Computed values

| formula | symmetry | case | method | remark | result |
|---|---|---|---|---|---|
| gas-phase dissociation VMe → V + CH3 | - | - | PBE0-D3(BJ)//ωB97X-D3(BJ) | not checked against measurements; a ground state's spin is unsure | dissociation energy at 0 K 2.63 eV |
| gas-phase abstraction Ni(EtCp)2 + H → Ni(cyclo[C(CH2CH2)CHCHCHCH])(EtCp) + H2 | - | - | ωB97X-D3(BJ) | spin-contaminated | molar activation entropy from infinitely separated reactants along the doublet reaction path at 1 bar and 298 K -102.7 J/(mol K); zero-point energy correction to the activation enthalpy from separated reactants (doublet pathway) -6.9 kJ mol⁻¹ |
| m-zirconium oxide | - | N-Cl pair (N_O–Cl_O), lowest-energy configuration for each charge state | r²SCAN | the supercell may bias an open shell's anisotropy; unreliable, as a carrier is only weakly bound; not checked against measurements | P_min (q = -1, EF at VBM), lowest principal value of the elastic dipole tensor Pij (P > 0 for expansion) 1.2 eV; median eigenvalue of Pij for q = -1 and EF = Ev (positive = lattice expansion) 9.2 eV; maximum eigenvalue of the elastic dipole tensor Pij for q = -1 and EF = E_VBM (positive = expansive) 21.5 eV |
| the gas-phase dissociative electron attachment e⁻ + C5Me5H → C5Me5 + H⁻ | - | parent molecule: pentamethylcyclopentadiene | PBE0-D3(BJ)//ωB97X-D3(BJ) | not checked against measurements | thermodynamic threshold energy at 0 K 2.54 eV |
| cyclopentadienyl adsorbates on the Al/Ni-terminated NiAl(110) surface | - | surface cell area 1.64 nm² | RPBE//rev-vdW-DF2 | not checked against measurements; lies above a mixture of thinner and denser layers in rev-vdW-DF2 | E_form per adsorbate (mean, 3.7 nm⁻², reference states CH4(g), H2(g)) 7.49 eV |
| 3C-SiC crystal (F-43m) with 1.8×10²¹ antimony atoms per cubic centimeter incorporated on 3.7% of its silicon sites | - | periodic neutral impurities, r2SCAN lattice of the undoped host, spin-orbit coupling neglected | LAK on r2SCAN geometries | not checked against measurements | impurity scattering potential for electrons (rms matrix element times cell volume) at q = 0.96 Å⁻¹ and 0.89 eV from the conduction band edge 7 eV Å³ |
| O impurity on an interstitial site at the 35.4° Σ27 (1 -4 1)/(-11 -4 5) asymmetric boundary in bcc Mo | - | MLIP stability rank 1/87 (rank 1 most stable), solute coverage 0.79 atoms/nm² | r2SCAN + Landauer transport | this method missed its lab check on pure metals' clean boundaries; the solute changed the boundary's structure | solute-induced increase in specific grain boundary resistance 0.027 fΩ m²; area-specific resistance 0.972 fΩ m²; mean electron reflectivity seen from the (1 -4 1) grain 54.6 %; mean electron reflectivity seen from the (-11 -4 5) grain 53.9 %; Landauer conductance per unit cross-sectional area 0.5581 ×10¹⁵ S/m² |
| splitting of adsorbed O2 into 2 adsorbed oxygen atoms on the rhodium (111) surface carrying 1.3 cyclopentadienyl groups per square nanometer | - | surface cell area 1.57 nm² | r2SCAN+rVV10//rev-vdW-DF2 | the same calculation in rev-vdW-DF2 missed its lab check on clean surfaces' barriers; the slab's lower magnetic state isn't used | activation energy from the adsorbed reactant 0.13 eV; reverse Ea relative to isolated adsorbed products 2.90 eV |
| low-density a-InGaZnO4 (ρ = 5.24 g/cm³) | - | In atom (with a share of the trapped electrons; neighbours O at 2.12, 2.20, 2.30 and 2.44 Å; nearest metal Zn at 2.60 Å; 1.69 Å from the defect) at an O vacancy (charge 0; the missing O was bonded to 1 In, 1 Ga and 1 Zn; nearest metals Zn at 1.7 Å, In at 1.7 Å, Ga at 2.8 Å, In at 3.1 Å and Ga at 3.3 Å) | r²SCAN | such values missed their lab check, which had only other elements; a learned potential made the glass; the sign means little, as η is near 1 | ¹¹⁵In C_Q 287 MHz; asymmetry parameter η of the electric field gradient tensor 0.89 |
| a-InGaZnO (In:Ga:Zn = 5:1:6) | - | O atom (bonded to 1 In, 1 Ga and 1 Zn; 3.91 Å from the defect) at an O vacancy (charge 0; the missing O was bonded to 2 In and 1 Ga; nearest metals Ga at 1.5 Å, In at 1.8 Å, Zn at 3.2 Å, In at 3.3 Å and Zn at 3.4 Å) | HSE06 on r2SCAN geometries | such values missed their lab check; a learned potential made the glass; includes a lasting rearrangement of the glass | NQCC C_Q for ¹⁷O -4.94 MHz |
| a shorted capacitor of tetragonal (P4mm) PbTiO3 (001) between SrO-ended SrRuO3(001) electrodes | - | 9 cation planes thick, ending in TiO2, cubic perovskite SrRuO3 strained to fit the film, abrupt single-domain model, polarity named as it started | r2SCAN+rVV10 | not checked against measurements | average out-of-plane polar cation–anion displacement in the bulk 0.41 Å |
| Sn substituting for Ga, with H added, near the a-HfO2/a-InGa3Zn2O8 interface | - | 2.6 Å from interface 1 on the amorphous InGa3Zn2O8 side | r²SCAN | one site in one model; shallow levels aren't counted; includes a wider rearrangement of the stack | only stable charge state within the gap of amorphous InGa3Zn2O8 2 e |
| anatase-type TiO2–HfO2 superlattice with (001) stacking | - | 1 and 1 cation planes in turn, stress-free, space group C2, the ideal anatase cell's axes a ≤ b | GGA-PBEsol | not checked against measurements; the cell is polar, so this may be a frozen ferroelectric's response | ionic polarisation using formal charges 11.0 μC/cm² |
| Al-substituted Hf site in an a-HfO2 stack with TiN(001) electrodes on both sides and 5.2 more O per square nanometre | - | 3.1 Å from the electrode's outer plane at interface 1, in the amorphous HfO2, at a site bonded to 1 N + 7 O, 8.6×10¹³ per cm² | GGA-PBEsol | one site in one model; the defect moves or rebonds away from this site; includes a wider rearrangement of the stack; only its sign was checked against measurements | electron barrier shift (positive for an increase in effective work function) 0.08 eV |
| 4H-carborundum | P6_3mc | O-N pair (O_i–N_i), 4H polytype, +1 charge state, C site with 4 Si neighbors at 1.89 Å | r²SCAN | such values missed their lab check | initial-state C 1s core-level binding energy shift relative to the pristine crystal for an atom 1.0 Å from the defect center 3.09 eV; initial-state C 1s core-level binding energy shift relative to the pristine crystal for an atom 2.5 Å from the defect center 1.25 eV; ΔEB(C 1s) relative to the perfect crystal (initial state, mean of 2 atoms 2.6 Å from the defect centre) 0.33 eV; initial-state C 1s core-level binding energy shift relative to the pristine crystal for an atom 3.1 Å from the defect center 0.63 eV; initial-state C 1s core-level binding energy shift relative to the pristine crystal for an atom 3.2 Å from the defect center 0.62 eV; initial-state C 1s core-level binding energy shift relative to the pristine crystal for an atom 3.3 Å from the defect center 0.19 eV |
| gas-phase reaction YCl3(NH3) → YCl3 + NH3 | - | - | a collision-limit estimate on PBE0-D3(BJ) | not checked against measurements | log10 k∞ (s⁻¹), upper bound, 200 °C 1.3; log10 k∞ (s⁻¹), upper bound, 300 °C 4.0; log10 k∞ (s⁻¹), upper bound, 400 °C 6.0 |
| baddeleyite-type hafnium dioxide | - | F-Ti pair (F_i–Ti_Hf), lowest-energy configuration for each charge state | DD-r2SCAN | not checked against measurements | (−1/−2) charge transition level above the VBM 4.29 eV; d(ET − EV)/dp, -1/-2 level 30 meV/GPa; pressure coefficient of the energy separation from the (-1/-2) level up to the CBM -22 meV/GPa |
| the reaction Al(CH3)F* → AlF* + CH3* on Al/Rh-terminated RhAl(110) | - | - | RPBE//rev-vdW-DF2 | this method puts whole depositions too far uphill | reaction energy with each species adsorbed separately 0.32 eV |
| zinc-blende boron monophosphide | F-43m | Si in an interstitial position, defects of charge +2 at 1 × 10²⁰ cm⁻³, no scattering by free electrons or holes | HSE06 (partly with r2SCAN force constants) + T-matrix and Boltzmann transport | the same calculation in r2SCAN missed its lab check on dopants that give free carriers; from a small supercell, whose images affect the defect strongly; the force constants are rough | drop in κ_lat at room temperature 61 %; thermal resistivity increment ΔW (300 K) 2.9 m K/kW |
| the gas-phase dissociative electron attachment e⁻ + Al(NMe2) → Al⁻ + NMe2 | - | - | ωB97M-V//ωB97X-D3(BJ) | not checked against measurements | thermodynamic threshold energy at 0 K 3.48 eV |
| sinoite (disilicon dinitride oxide) | - | H-O pair (H_i–O_N), charge 0, atom: N with 3 Si at 1.70 to 1.71 Å, 4.1 Å from the defect | PBEsol ΔSCF on r2SCAN geometries | such values missed their lab check | ΔBE(N 1s) vs. defect-free bulk -0.17 eV |
| F on S's site beside a vacancy of S in the same plane in free-standing monolayer 2H-MoS2 | - | - | rev-vdW-DF2 | - | q at EF = E_VBM + Eg/2 0.00 e |
| amorphous In-Ga-Zn oxide (In:Ga:Zn = 3:1:1) | - | Zn atom (bonded to 4 O; 3.94 Å from the defect) at an O vacancy holding one H (charge -1; as H on metal; the missing O was bonded to 2 In and 2 Zn; nearest metals Ga at 1.6 Å, In at 1.6 Å, Zn at 2.1 Å, Ga at 3.2 Å and Zn at 3.4 Å) | r²SCAN | not checked against measurements; a learned potential made the glass; it may ionize in a larger cell; metals trap two of the electrons, and in HSE06 such forms are almost never as stable as charge +1; without the cell's charged background, about 0.2 eV higher per unit of positive charge; with the core hole its sign may differ | initial-state zinc 1s core-electron binding energy minus its mean value in the film without defects 0.08 eV; initial-state Zn 1s core-level shift (CLS) from the same atom's binding energy in the pristine structure -0.08 eV |
| gaseous TaCl(OH) | - | name: chloro(hydroxo)tantalum | B2GP-PLYP-D3(BJ)//ωB97X-D3(BJ) | not checked against measurements; a ground state's spin is unsure | vertical ionization energy 7.47 eV; adiabatic ionization energy 7.21 eV; vertical EA 1.07 eV; adiabatic electron affinity 1.10 eV; anion VDE 1.13 eV |